orthorhombic MnFeO2(OH) (Pna21) / r2SCAN+U+rVV10 / total magnetic moment per atom 0.00 μB per atom